A neutral S vacancy (next to 1 Hg, 1 Mg and 2 Zn) in Mg2Hg2ZnS5 (Cm) (30-atom cell, from the pure elements) was studied in BLYP, where its formation energy equals 2.33 eV.

Within PBEsol+DMFT, the (100) surface of CrP2 (C2/m) (14.1 Å film) is found to have a largest paramagnetic-state d-shell local moment at long times of 0.370 μB, a largest instantaneous d-shell moment m_inst of 1.955 μB and a quasiparticle mass renormalisation of 1.229.

rhombohedral BaPtPd2Ga4 (R-3m, No. 166) was studied in r²SCAN+SOC, where its electronic density of states near the Fermi level (within about 0.4 eV) equals 0.352 states/eV per atom.

The (001) surface of Sr2Sc2O5 (C2/m) (11.1 Å film) was studied in HSE06, where its electron affinity equals 1.61 eV.

Within HISS, the (110) surface of rock-salt SrS (Fm-3m) (8.4 Å film) is found to have a computed lowest direct bandgap of 3.487 eV. In the lab, bulk SrS (NaCl type, Fm-3m) shows a smallest direct gap of 4.83 eV (single crystal, 2 K, direct gap at X point).

Within PBEsol, orthorhombic AuCu2Mg (F222, No. 22) is found to have a mean atomic volume of 14.2 A^3/atom.

Within SevenNet-l3i5 (machine-learned potential), hexagonal Zr2Ge (P-62m, No. 189) is found to have a mean atomic volume of 20.5 A^3/atom.

Within r2SCAN, a Mn atom occupying a vanadium lattice site in tetragonal Ti4VN4 (I4/m, No. 87) (1 in every 4 substituted) (remark: doubtful: it includes the strain energy of another functional's geometry) is found to have an energy of substitution of 1.12 eV.

Within HSE06, Sr2Mg3CdSb2Bi2 (Cm) is found to have a computed band-gap energy of 1.21 eV.

triclinic Cr9Li2Si16 (P1, No. 1) (long dopant–dopant distance) was studied in LDA (remark: doubtful: it includes the strain energy of another functional's geometry), where its binding energy E_b of the defect pair (negative for attraction) equals 0.465 eV.

triclinic PdSi7O16 (P1, No. 1) (middle dopant–dopant configuration) was studied in r2SCAN (remark: doubtful: the cells may differ in a second way, such as a distortion that only some of them made, so their differences needn't come from the stated change), where its binding energy E_b of the defect pair (negative for attraction) equals 0.069 eV.

Within SG4, the triclinic Ta10Nb3 (010) surface (P-1, No. 2) (10.8 Å slab) (remark: doubtful: it includes the strain energy of another functional's geometry) is found to have a surface energy of 2.99 J m-2.

Within PBEsol, the monoclinic RbMgMnCl6 (100) surface (C2, No. 5) (6.5 Å slab) is found to have a surface energy of 0.13 J m-2.

the hexagonal BaAuSn (11-20) surface (P-6m2, No. 187) (7.3 Å slab) was studied in r2SCAN, where its surface energy equals 0.69 J m-2.

the cubic Fr2Se (110) surface (Fm-3m, No. 225) (6.0 Å slab) was studied in PBEsol, where its ionization potential equals 2.96 eV.

Within r2SCAN, a neutral Mn-on-Ni antisite in rhombohedral Mn3Fe3Ni (R3m, No. 160) (28-atom host supercell, chemical potentials taken from the elemental phases) (remark: doubtful: the cell may not be fully relaxed) is found to have a formation energy of 1.09 eV.